First-principles data

Q: What does r²SCAN+rVV10 give for C25H27N3O4 [No. 1]?
A: The C44 is 5.2 GPa, the C55 is 4.0 GPa, the C66 is 3.8 GPa, the C14 is -0.1 GPa, the C15 is -1.4 GPa and the C16 is -0.6 GPa.

Q: What does DFT-r2SCAN give for Fe2CoPt6 [No. 69]?
A: The volume magnetization μ0M is 0.98 T and the spin polarization P at the Fermi energy is -27 %.

Q: What does r²SCAN+rVV10 shifted to the HSE06 gap give for LaZnInSe3 [No. 11]?
A: The long-wavelength index of refraction is 2.83, the clamped-ion dielectric permittivity ε(∞) is 8.00, the real part of the complex refractive index at 589 nm is 3.20, the long-wavelength Δn is 0.100, the birefringence (λ = 589 nm) is 0.223 and the optical absorption edge at 1 μm⁻¹ (direct transitions only) is 2.28 eV.

Q: What does DFT-r2SCAN give for Ca2MgF6 [P42/mnm]?
A: The mean Bader effective charge QB of Ca is 1.68 e, the mean Bader effective charge QB of Mg is 1.80 e and the mean Bader effective charge QB of F is -0.86 e.

Q: What does DFT-r2SCAN give for FePd6Bi [No. 123]?
A: The magnetic moment per atom is 0.00 Bohr magnetons per atom.

Q: What does DFT-r2SCAN give for AgTa(PO4)2 [C2/m] (remark: elastically unstable)?
A: The density is 4.37 g/cm3.

Q: What does DFT-HSE06 give for Tl2TiI4Cl2 [C2/m]?
A: The computed Eg is 1.74 eV.

Q: What does r²SCAN+rVV10 give for GeBr2 [Cmce]?
A: The absolute value of the nuclear quadrupole coupling constant of bromine is 4.81 MHz and the highest-frequency Br NQR line is 2.70 MHz.

Task: estimate the DFT-r2SCAN result for Y2Ir2Ga [No. 15].
Answer: average Bader volume per Y atom 15.4 Å3, average Bader volume per Ir atom 26.4 Å3 and average Bader volume per Ga atom 17.8 Å3

Q: What does DFT-r2SCAN give for CdTcO4Br [No. 12]?
A: The rate of change of the band gap with pressure is -377 meV/GPa, the computed band-gap deformation potential dE_g/d ln V is 5.09 eV, the computed rate of change of the minimum vertical gap with the natural logarithm of volume is 4.89 eV and the bulk modulus of elasticity is 13.5 GPa.

Q: What does DFT-r2SCAN give for CeNiGa [No. 62]?
A: The mean Bader effective charge QB of Ce is 1.20 e, the mean Bader effective charge QB of Ni is -0.79 e and the mean Bader effective charge QB of Ga is -0.41 e.

Q: What does r²SCAN+U give for TaNbV2O6 [No. 146]?
A: The bulk elastic modulus is 180 GPa.

Task: estimate the DFT-r2SCAN result for Ti3Co2Rh [No. 123].
Answer: density of states at the Fermi level 0.72 per eV per atom

Q: What does r²SCAN+rVV10 give for Ba2OClF [No. 156]?
A: The first-neighbor distance r(Ba–O) is 2.44 Å, the first-neighbor distance r(Ba–F) is 2.56 Å and the first-neighbor distance r(Ba–Cl) is 3.25 Å.

Task: estimate the r²SCAN+U result for Cr(SO4)F [No. 15].
Answer: C46 1.4 GPa

Task: estimate the DFT-r2SCAN result for Sr2MnPaS6 [No. 14].
Answer: Mn magnetic moment 3.68 μ_B and Pa magnetic moment 0.10 μ_B

Task: estimate the DFT-r2SCAN result for Mg2Ag8Zn [No. 44].
Answer: mean Bader effective charge QB of Mg 1.55 e, mean Bader effective charge QB of Ag -0.43 e and mean Bader effective charge QB of Zn 0.31 e

Q: What does DFT-r2SCAN give for Y2Ni4PdAs3 [No. 115]?
A: The average Bader volume per Y atom is 14.8 Å3, the average Bader volume per Ni atom is 13.3 Å3, the average Bader volume per Pd atom is 17.8 Å3 and the average Bader volume per As atom is 19.1 Å3.

Task: estimate the DFT-r2SCAN result for Ir3Zn8 [No. 12].
Answer: C46 -12.8 GPa

Q: What does DFT-r2SCAN give for YbPtP [No. 187]?
A: The V/N is 19.1 A^3/atom.

Q: What does r²SCAN with spin–orbit coupling give for Na3Y2InO6 [No. 12]?
A: The spin-orbit-induced spin splitting in the valence band is 0.00 meV, the linear-in-k valence-band spin-splitting parameter is 0.00 eV Å, the SOC-induced conduction-band spin splitting is 0.00 meV and the coefficient α of the linear-in-k spin splitting in the conduction band is 0.00 eV Å.

Task: estimate the DFT-r2SCAN result for PbAs2O6 [P63/mcm].
Answer: E_f -1.39 eV/atom

Task: estimate the DFT-r2SCAN result for BaCaPdO3 [No. 12].
Answer: electron effective mass mn* (density of states) 2.2 m₀, effective density of states in the conduction band at 300 K 8.2e+19 cm⁻³, spacing of the two lowest CBs 0.13 eV, effective mass of a hole (m*h) 1.7 m₀, mdh* 8.1 m₀ and effective valence band density of states (300 K) 5.8e+20 cm⁻³

Q: What does DFT-r2SCAN give for Zr4PdAl [No. 97] (remark: metallic, and in good metals electrons carry most of the heat)?
A: The ratio of bulk to shear moduli (K/G) is 6.47, the P-wave velocity VP is 4.56 km/s, the speed of sound (transverse waves) is 1.63 km/s, the average elastic wave velocity vm is 1.86 km/s, the TD is 202 K and the minimum phonon thermal conductivity is 0.58 W/mK.